compound & case & method & remark & computed energy band gap (at the transition state) [eV] \\
\hline
V/N co-substituted polar orthorhombic ZrO$_{2}$, V at 12.5% of the cation sublattice and N at 6.25% of the anion sublattice & zero stress, one Zr$_{28}$V$_{4}$O$_{60}$N$_{4}$ SQS supercell, best unconstrained minimum-energy path found for switching 32 f.u. & HSE06 on r²SCAN+rVV10 geometries & the polar phase is strongly distorted; a more distorted form of the stress-free polar phase is lower & 3.34 \\